Computed values

Calculations on ordered Rb0.5Na0.5 (Pm-3m) with DFT-PBEsol (remark: doubtful) yield a mixing enthalpy (reference states: Rb and Na, both in space group Im-3m) of 27.22 meV per atom.